DFT results

Crystal & Space group & Case & Theory & Remark & Result & lab value \\
\hline
Zr-Pt-Zn compound ZrPtZn2 & Fm-3m & (3 1 1) face, a different cut & r²SCAN & - & surface energy 1.50 J/m2 & - \\
sinoite (disilicon dinitride oxide) & - & - & r²SCAN & - & net moment 0.00 μB/atom & - \\
K3CaH5 (potassium calcium hydride) & P4/mbm & ion: H, by: vacancy & the learned potential PET-MAD (on structures that it relaxed and DFT didn't) & - & migration barrier for H by vacancies, by a learned potential 0.25 eV; migration barrier for H by vacancies in all three directions, by a learned potential 0.61 eV & - \\
Rb6Ba3P4S16 & P-4 & - & r2SCAN+rVV10 & - & net moment 0.00 μB/atom & - \\
La2RuI2 (lanthanum ruthenium iodide) & R3m & - & optB86b-vdW & - & volume 33.6 Å³/atom & - \\
U-Co-Sn compound UCoSn & P-62m & - & r²SCAN & - & theoretical band gap 0.00 eV & band gap = 0 eV (ZrNiAl type, a metal, no gap) \\
Si: silicon with 4 H added, structure d17113 & - & - & r²SCAN & - & energy from the start -0.30 eV & - \\
ScAl2BC3 & P63/mmc & - & r²SCAN & - & theoretical band gap 1.14 eV & - \\
Pb2WO5 & C2/m & - & r²SCAN & - & energy of formation -1.87 eV/atom & - \\
4H-BAs (thickness 20 µm, doping 3.7e15 cm⁻³) & - & - & Band-to-band tunnelling model with HSE06 gap and PBE momentum matrix elements & an upper limit & log10 of the tunnelling current at breakdown -20 A/cm² & - \\
TiV2B6 & P6/mmm & interstitial H & r²SCAN & - & binding energy of one added H atom -1.99 eV; volume that one added H atom takes up 2.3 Å³; change of the cell's net moment with one H atom added 0.00 μB & - \\
RaNi2As2 & I4/mmm & (103) surface, no spin & r²SCAN & - & surface energy 0.57 J/m2 & - \\
HgGaIO6 & P312 & - & r2SCAN+rVV10 & - & energy of formation -0.88 eV/atom & - \\
Ba3AlN3 (barium aluminum nitride) & P63/m & start: r²SCAN & G₀W₀@r2SCAN & - & least direct gap by G0W0 from r2SCAN 1.10 eV; excess of the least direct gap over the band gap by G0W0 from r2SCAN 0.07 eV & - \\
4H-SiC crystal grown at 1400 °C (anion share 0.8) with Al incorporated at 10^17.55 cm⁻³ & - & - & r2SCAN & - & log10 of the holes per cm³ 17.13; supersaturation -1.30 eV & - \\
Li5Pb2Cl13 (lithium lead chloride) & P-1 & gap: HSE06, wavelength: 589, thickness: 500 & r2SCAN with spin-orbit coupling, by independent particles and with the shift to HSE06's gap, at long wavelengths & - & long-wave refractive index by independent particles with spin-orbit coupling 1.94; long-wave birefringence by independent particles with spin-orbit coupling 0.056 & - \\